Simulation summary

We ran HSE06@PBE on ordered Sn0.75Ge0.75Si1.5N4 (space group P1, #1) (-0.75% isotropic strain within the (010) plane) and found that its calculated band gap is 4.10 eV.